Calculated properties

compound  space group  system  theory  formation energy [eV]
Y$_2$IrPt$_3$Al$_4$  P$\bar{4}$m2  neutral Pt-on-Ir antisite defect (Pt$_{\mathrm{Ir}}$), 40-atom cell, from the pure elements  PET-OMAD-S (machine-learned potential)  -0.49